DFT results

## Zn2SnO4 (001) (Imma) [spinel (100)] covered by MgF2 (110) (P4_2/mnm)
r2SCAN+rVV10 results
ideal work of separation: 0.62 J m⁻²
shortest film–substrate distance: 2.03 Å
interfacial dipole shift: 1.72 eV